| crystal | case | method | Ru-O internuclear distance [Å] | Ru-F internuclear distance [Å] | ∠F–Ru–O [deg] |
|---|---|---|---|---|---|
| gaseous RuOF⁺ | singlet, cation of: fluorooxoruthenium | ωB97X-D3(BJ) | 1.560 | 1.775 | 157 |